First-principles data

Q: What does PBE0-D3(BJ)/SMD//B3LYP-D4 give for the aqueous cleavage of the Si-N bond of Si(NH2)2(OH)-NH2 (a cluster model of silicon nitride) by water (helped by H3PO4) (3 further explicit waters, etchant at 1 mol/L, associative path) (remark: this method missed its lab check; ωB97M-V's Si-N barriers are far below those from measured etch rates)?
A: The Gibbs energy barrier at 25 °C (largest rise from the reactants or any minimum reached first) is 35.6 kJ/mol and the log10 of the Eyring rate per bond in s⁻¹ (25 °C, 1 mol/L of etchant) is 6.6.

Task: estimate the LC-ωPBE-D3(BJ)/SMD//B3LYP-D4 result for aqueous germanium–germanium bond oxidation in the GeHF2–GeH3 cluster model of Ge with HO2⁻ as the oxidant (microsolvated by 3 additional H2O, c(etchant) = 1 mol/L, oxidation in multiple steps) (remark: this method missed its lab check; ωB97M-V's barriers for Ge and SiGe are far above those from measured etch rates).
Answer: Gibbs energy barrier at 25 °C (largest rise from the reactants or any minimum reached first, even off the path) 126.5 kJ/mol and log10 of the Eyring rate per bond in s⁻¹ (25 °C, 1 mol/L of etchant) -9.4

Q: What does ωB97M-V/SMD//B3LYP-D4 give for the aqueous oxidation of the Si-Si bond of SiH(SiH3)2-SiH3 (a cluster model of silicon) by peracetic acid (3 further explicit waters, etchant at 1 mol/L, one-step oxidation) (remark: this method missed its lab check)?
A: The Gibbs energy barrier at 25 °C (largest rise from the reactants or any minimum reached first) is 108.2 kJ/mol, the log10 of the Eyring rate per bond in s⁻¹ (25 °C, 1 mol/L of etchant) is -6.2 and the log10 of the second-order Eyring rate constant per bond in L mol⁻¹ s⁻¹ (25 °C, dilute limit) is -6.2.

Q: What does ωB97M-V/C-PCM//B3LYP-D4 give for the aqueous cleavage of the Si-C bond of Si(OH)3-CH=CH2 (a cluster model of a low-k film, as made or after a plasma) by acid hydrolysis with H3O⁺ (3 additional explicit water molecules, 1 M etchant, direct pathway without adduct formation) (remark: this method missed its lab check; probably too high, as the hydronium must stay beside the bond)?
A: The Gibbs energy barrier at 25 °C (largest rise from the reactants or any minimum reached first) is 136.9 kJ/mol and the log10 of the Eyring rate per bond in s⁻¹ (25 °C, 1 mol/L of etchant) is -11.2.

Q: What does LC-ωPBE-D3(BJ)/SMD//B3LYP-D4 give for the aqueous cleavage of the Si-N bond of Si(OH)3-NHSiH3 (a cluster model of silicon nitride) by HF (3 further explicit waters, etchant at 1 mol/L, associative path) (remark: this method missed its lab check; ωB97M-V's Si-N barriers are far below those from measured etch rates)?
A: The Gibbs energy barrier at 25 °C (largest rise from the reactants or any minimum reached first) is 49.3 kJ/mol and the log10 of the Eyring rate per bond in s⁻¹ (25 °C, 1 mol/L of etchant) is 4.2.

Task: estimate the r2SCAN-D4/SMD//B3LYP-D4 result for the oxidative attack of H2O2 together with NH3 on the Si–Si bond of the silicon model cluster SiH2(SiH3)-SiH3 in water (3 further explicit waters, etchant at 1 mol/L, its parts already together, an alternative to the lowest path found, one-step oxidation) (remark: this method missed its lab check).
Answer: Gibbs energy barrier at 25 °C (largest rise from the reactants or any minimum reached first) 54.9 kJ/mol

Q: What does LC-ωPBE-D3(BJ)/SMD//B3LYP-D4 give for the cleavage of the Si-N bond in Si(NH2)3-NH2 (Si3N4 cluster model) by aqueous HF in the presence of acetic acid (3 extra explicit H2O, [preassociated etchant] = 1 M, associative mechanism) (remark: this method missed its lab check; ωB97M-V's Si-N barriers are far below those from measured etch rates)?
A: The Gibbs energy barrier at 25 °C (largest rise from the reactants or any minimum reached first, even off the path) is 44.1 kJ/mol and the log10 of the Eyring rate per bond in s⁻¹ (25 °C, 1 mol/L of preassociated etchant) is 5.1.

Q: What does LC-ωPBE-D3(BJ)/SMD//B3LYP-D4 give for hydrolysis of the Si–O bond in the SiO2 cluster model SiF3-OSi(OH)F2 by H2O in aqueous solution (neat H₂O, associative path, 3 added explicit H₂O) (remark: this method missed its lab check)?
A: The Gibbs energy barrier at 25 °C (largest rise from the reactants or any minimum reached first) is 29.4 kJ/mol and the log10 of the Eyring rate per bond in s⁻¹ (25 °C, in pure water) is 7.6.

Q: What does ωB97M-V/SMD//B3LYP-D4 give for the aqueous cleavage of the Hf-O bond of Hf(OH)3-OTi(OH)3 (a cluster model of doped or mixed HfO2) by HF2⁻ (3 further explicit waters, etchant at 1 mol/L, a path on which the metal first binds the new group) (remark: this method missed its lab check; another path, with a much lower barrier, may be taken instead; the metal has fewer neighbors than in many solids, so may react far more easily than its film; the metal may hold too few waters; ωB97M-V's barriers on metals are below measured ones; forms with a further bridge, which can be much lower, were left out)?
A: The Gibbs energy barrier at 25 °C (largest rise from the reactants or any minimum reached first) is 69.2 kJ/mol and the log10 of the Eyring rate per bond in s⁻¹ (25 °C, 1 mol/L of etchant) is 0.7.

Task: estimate the ωB97M-V/C-PCM//B3LYP-D4 result for the aqueous cleavage of the Si-Br bond of SiH3-Br by HF (3 further explicit waters, etchant at 1 mol/L, an alternative to the lowest path found, direct path with no adduct) (remark: this method missed its lab check).
Answer: Gibbs energy barrier at 25 °C (largest rise from the reactants or any minimum reached first) 28.9 kJ/mol

Task: estimate the PBE0-D3(BJ)/SMD//B3LYP-D4 result for the aqueous cleavage of the Ge-Si bond of GeH(SiH3)2-SiH3 (a cluster model of SiGe) by water (3 further explicit waters, in pure water, direct path with no adduct) (remark: this method missed its lab check; ωB97M-V's barriers for Ge and SiGe are far above those from measured etch rates).
Answer: Gibbs energy barrier at 25 °C (largest rise from the reactants or any minimum reached first) 192.9 kJ/mol and log10 of the Eyring rate per bond in s⁻¹ (25 °C, in pure water) -21.0

Q: What does PBE0-D3(BJ)/SMD//B3LYP-D4 give for the aqueous cleavage of the Ge-Ge bond of GeHF2-GeH3 (a cluster model of germanium) by HF2⁻ (3 further explicit waters, etchant at 1 mol/L, associative path) (remark: this method missed its lab check; B3LYP-D4 and ωB97M-V disagree, so the saddle may be misplaced; ωB97M-V's barriers for Ge and SiGe are far above those from measured etch rates)?
A: The Gibbs energy barrier at 25 °C (largest rise from the reactants or any minimum reached first) is 137.9 kJ/mol and the log10 of the Eyring rate per bond in s⁻¹ (25 °C, 1 mol/L of etchant) is -11.4.

Task: estimate the LC-ωPBE-D3(BJ)/SMD//B3LYP-D4 result for the aqueous cleavage of the Si-O bond of SiF3-OSiH3 (a cluster model of SiO2) by water (helped by NH3) (3 further explicit waters, etchant at 1 mol/L, an alternative to the lowest path found, associative path) (remark: this method missed its lab check).
Answer: Gibbs energy barrier at 25 °C (largest rise from the reactants or any minimum reached first) 53.2 kJ/mol

Q: What does PBE0-D3(BJ)/SMD//B3LYP-D4 give for the Si etch reaction in which HF2⁻(aq) accompanied by NH4⁺(aq) cleaves the Si-Si bond of the model cluster Si(OH)3-SiH3 (3 extra explicit H2O, [preassociated etchant] = 1 M, associative alternative to the lowest-energy path found) (remark: this method missed its lab check)?
A: The Gibbs energy barrier at 25 °C (largest rise from the reactants or any minimum reached first) is 87.8 kJ/mol.

Task: estimate the r2SCAN-D4/SMD//B3LYP-D4 result for the aqueous cleavage of the Hf-N bond of Hf(OH)3-NHHf(OH)3 (a cluster model of the oxidised surface of a nitride of Hf) by HF (3 further explicit waters, etchant at 1 mol/L, a path on which the metal first binds the new group) (remark: this method missed its lab check; rough, as its top isn't a saddle; the metal has fewer neighbors than in many solids, so may react far more easily than its film; the metal may hold too few waters; ωB97M-V's barriers on metals are below measured ones; forms with a further bridge, which can be much lower, were left out).
Answer: Gibbs energy barrier at 25 °C (largest rise from the reactants or any minimum reached first) 43.6 kJ/mol and log10 of the Eyring rate per bond in s⁻¹ (25 °C, 1 mol/L of etchant) 5.2

Q: What does r2SCAN-D4/SMD//B3LYP-D4 give for the reaction of the OH⁻ anion with Si(OH)2F–OSiH3 (model compound for SiO2) that cleaves the Si–O linkage in water (extra explicit waters: 3, etchant: 1 M, mechanism: associative) (remark: this method missed its lab check)?
A: The Gibbs energy barrier at 25 °C (largest rise from the reactants or any minimum reached first) is 52.4 kJ/mol and the log10 of the Eyring rate per bond in s⁻¹ (25 °C, 1 mol/L of etchant) is 3.6.